Computed values

[HSE06@PBE] NaYS2 [R-3m], (11-20) surface, 9.8 Å film: calculated direct gap E_g,dir = 3.038 eV
[r2SCAN] LaBi₂FeO₆ [R3]: largest local spin magnetic moment μ_spin = 3.871 μB
[PBEsol] GeSn₄SiN₈ [Pm]: mixing enthalpy with respect to Pm GeSi₅N₈ and Pm GeSn₅N₈ = 36.73 meV atom⁻¹
[PBEsol] NaPt₃B [P6/mmm], V_Na× (14-fold site), periodic cell with 30 atoms: near-Fermi-level density of states (DOS, window half-width ≈ 0.4 eV) = 0.296 states/eV per atom